Ti2Sn (I4/mmm) | r2SCAN | N(E) within ~0.2 eV of EF: 1.082 states/eV per atom | ⟨vF⟩: 1.886 10⁵ m/s
TaAuPtPd (I-4m2, #119) | optPBE-vdW | N(E) within ~0.2 eV of EF: 0.877 states/eV per atom | ⟨vF⟩: 2.505 10⁵ m/s
Mn2CoGa (F-43m, #216), +2.4% (001) biaxial strain | LDA (remark: doubtful) | N(E) within ~0.2 eV of EF: 0.333 states/eV per atom | ⟨vF⟩: 1.674 10⁵ m/s | spin polarization P close to the Fermi level: 65.25 % | maximum spin magnetic moment on a single atom: 2.269 μB | elastic strain energy: 10.54 meV per atom | average in-plane stress (tensile positive): 6.608 GPa
Nb2Ti2CN2 (Imm2) | r2SCAN+SOC | N(E) within ~0.2 eV of EF: 0.453 states/eV per atom
V6GeSn (Pm-3) | PBEsol | N(E) within ~0.2 eV of EF: 1.488 states/eV per atom | G_VRH: 47.90 GPa | Hill-averaged Young's modulus: 132.4 GPa | C11: 266.8 GPa | C12: 146.8 GPa | C44: 41.20 GPa
Ti3RuCu4 (P4/mmm, #123) | r2SCAN | N(E) within ~0.2 eV of EF: 0.406 states/eV per atom | spin polarization P close to the Fermi level: 3.40 % | maximum spin magnetic moment on a single atom: 0.423 μB
Ca3GaN3 (P4/mmm, #123) | MS0 | N(E) within ~0.2 eV of EF: 0.228 states/eV per atom
Hf2NbSb (P4/mmm, #123) | PBEsol | N(E) within ~0.2 eV of EF: 0.622 states/eV per atom | ⟨vF⟩: 4.311 10⁵ m/s
VB (Pnma) | r2SCAN | N(E) within ~0.2 eV of EF: 0.248 states/eV per atom
Mg2Y (I4/mmm, #139) | PBEsol | N(E) within ~0.2 eV of EF: 0.956 states/eV per atom | ⟨vF⟩: 4.217 10⁵ m/s | G_VRH: 21.36 GPa | Hill-averaged Young's modulus: 54.52 GPa | C11: 58.99 GPa | C12: 24.72 GPa
NbMoS4 (Amm2) | optB88-vdW | N(E) within ~0.2 eV of EF: 0.544 states/eV per atom
Pt3Li2 (P-3m1, #164) | MS0 | N(E) within ~0.2 eV of EF: 0.433 states/eV per atom
ScHfZr2N (P4/mmm, #123) | LDA | N(E) within ~0.2 eV of EF: 0.963 states/eV per atom
ZrMo2AlN4 (P3m1, #156), in the WMo2AlN4 lattice | r2SCAN+SOC | N(E) within ~0.2 eV of EF: 0.463 states/eV per atom
Co4FeNi3 (Im-3m, #229) | PBEsol | N(E) within ~0.2 eV of EF: 1.625 states/eV per atom | spin polarization P close to the Fermi level: -79.11 % | maximum spin magnetic moment on a single atom: 2.664 μB
β-tin, +1.2% (100) biaxial strain | PBEsol+SOC | N(E) within ~0.2 eV of EF: 0.486 states/eV per atom | ⟨vF⟩: 12.09 10⁵ m/s
TiTaAlC (P-6m2, #187) | SCAN+rVV10 | N(E) within ~0.2 eV of EF: 0.334 states/eV per atom
Al2Si (P-3m1, #164) | HSE06+D3(BJ) | N(E) within ~0.2 eV of EF: 0.253 states/eV per atom | ⟨vF⟩: 12.12 10⁵ m/s
HfTiCN (R3m, #160), at p = 7.5 GPa | HSE06 | N(E) within ~0.2 eV of EF: 0.222 states/eV per atom | ⟨vF⟩: 8.637 10⁵ m/s
BaSrZnAg (F-43m, #216) | HISS | N(E) within ~0.2 eV of EF: 0.798 states/eV per atom | ⟨vF⟩: 5.103 10⁵ m/s | G_VRH: 13.29 GPa | Hill-averaged Young's modulus: 33.35 GPa | C11: 38.77 GPa | C12: 14.57 GPa
CaAgAl6 (P4/mmm, #123) | r2SCAN-L | N(E) within ~0.2 eV of EF: 0.186 states/eV per atom
Ta2Ti2GeSi (P4mm, #99) | r2SCAN+SOC | N(E) within ~0.2 eV of EF: 0.511 states/eV per atom
ordered W0.6Mo0.4C (P-6m2, #187) | LDA | N(E) within ~0.2 eV of EF: 0.183 states/eV per atom
TaMoGe2Si2 (Amm2) | HSE03 | N(E) within ~0.2 eV of EF: 0.239 states/eV per atom